Computed values

r²SCAN predicts that half-Heusler PtHfGe has an electron density of states mass of 2.3 m_e, an effective density of conduction states at 300 K of 8.8e+19 per cm³, a distance to the next conduction band of 0.67 eV, a hole mass of 0.57 m_e, a hole density of states mass of 2.2 m_e and an effective density of valence states at 300 K of 8.3e+19 per cm³.
r2SCAN+U gives OsCoPbO6 [P312] an electron density of states mass of 3.3 m_e, an effective density of conduction states at 300 K of 1.5e+20 per cm³, a distance to the next conduction band of its spin of 0.37 eV, a hole mass of 7.0 m_e, a hole density of states mass of 3.9 m_e and an effective density of valence states at 300 K of 1.9e+20 per cm³.
r²SCAN predicts that BiLi2Na [Fm-3m] has an electron density of states mass of 0.60 m_e, an effective density of conduction states at 300 K of 1.2e+19 per cm³, a distance to the next conduction band of 1.85 eV, a hole mass of 0.37 m_e, a hole density of states mass of 1.4 m_e and an effective density of valence states at 300 K of 4.2e+19 per cm³.
r2SCAN+rVV10 predicts that C16H12O5 [P-1] has an electron density of states mass of 3.3 m_e, an effective density of conduction states at 300 K of 1.5e+20 per cm³, a distance to the next conduction band of 0.42 eV, a hole mass of 4.0 m_e, a hole density of states mass of 5.0 m_e and an effective density of valence states at 300 K of 2.8e+20 per cm³.